Simulation summary

DFT (r2SCAN) gives La2MnIr2 in Immm, #71 a log moment slope with log volume of 0.52 and a hydrostatic bulk modulus of 97.3 GPa. DFT (r2SCAN) predicts that La4Ir2F in Fd-3m, #227 has a log moment slope with log volume of -8.33 and a hydrostatic bulk modulus of 51.7 GPa. DFT (r2SCAN) predicts that CuSF in P-1, #2 has a log moment slope with log volume of 1.43 and a hydrostatic bulk modulus of 67.4 GPa. DFT (r2SCAN) gives La2NiRh4As3 in P-4m2 a log moment slope with log volume of 4.62 and a hydrostatic bulk modulus of 146 GPa. DFT (r2SCAN) gives Ti9Ga2Al in P4/mmm, #123 a log moment slope with log volume of 6.15 and a hydrostatic bulk modulus of 111 GPa. DFT (r2SCAN) gives Fe5Ge2 in C2/m, #12 a log moment slope with log volume of 0.69 and a hydrostatic bulk modulus of 141 GPa. DFT (r2SCAN) gives ZrAg2 in Cmcm a log moment slope with log volume of 0.69 and a hydrostatic bulk modulus of 117 GPa. DFT (r2SCAN) gives MnPt2Au in P4/mmm, #123 a log moment slope with log volume of 0.14 and a hydrostatic bulk modulus of 196 GPa. DFT (r2SCAN) gives Zr6Ru7Al16 in Fm-3m, #225 a log moment slope with log volume of 0.53 and a hydrostatic bulk modulus of 157 GPa. DFT (r2SCAN) predicts that Mn2PdPt in I4/mmm, #139 has a log moment slope with log volume of 0.43 and a hydrostatic bulk modulus of 160 GPa. DFT (r2SCAN) predicts that YMnGa6 in P4/mmm, #123 has a log moment slope with log volume of 1.10 and a hydrostatic bulk modulus of 80.2 GPa. DFT (r2SCAN) predicts that Y2CrAuC in P4/mmm, #123 has a log moment slope with log volume of 0.76 and a hydrostatic bulk modulus of 104 GPa. DFT (r2SCAN) predicts that TiNbCo2 in P4/mmm, #123 has a log moment slope with log volume of 1.11 and a hydrostatic bulk modulus of 178 GPa. DFT (r2SCAN) gives Fe4Al11 in P-1, #2 a log moment slope with log volume of 1.76 and a hydrostatic bulk modulus of 134 GPa. DFT (r2SCAN) gives Ag4Cu2F9 in C2/c, #15 a log moment slope with log volume of 0.02 and a hydrostatic bulk modulus of 58.4 GPa. DFT (r2SCAN) gives ScNiPt6 in P4/mmm, #123 a log moment slope with log volume of 1.77 and a hydrostatic bulk modulus of 225 GPa. DFT (r2SCAN) predicts that CuCoSe4 in P2_1/c, #14 has a log moment slope with log volume of 3.91 and a hydrostatic bulk modulus of 82.0 GPa. DFT (r2SCAN) predicts that HfZrCo4 in F-43m, #216 has a log moment slope with log volume of 1.64 and a hydrostatic bulk modulus of 175 GPa. DFT (r2SCAN) predicts that Ti4MnN2 in Cmcm has a log moment slope with log volume of 4.44 and a hydrostatic bulk modulus of 177 GPa. DFT (r2SCAN) gives CeBeH5 in Imm2, #44 a log moment slope with log volume of 0.13 and a hydrostatic bulk modulus of 69.3 GPa. DFT (r2SCAN) gives Ti5CoRh4 in P4/mmm a log moment slope with log volume of 3.02 and a hydrostatic bulk modulus of 186 GPa. DFT (r2SCAN) gives Y2Zn in I4/mmm, #139 a log moment slope with log volume of -0.37 and a hydrostatic bulk modulus of 52.9 GPa. DFT (r2SCAN) gives FePd4 in I4/m, #87 a log moment slope with log volume of 0.13 and a hydrostatic bulk modulus of 183 GPa. r2SCAN+U predicts that Mg2FeO3 in Cm has a log moment slope with log volume of 0.03 and a hydrostatic bulk modulus of 170 GPa.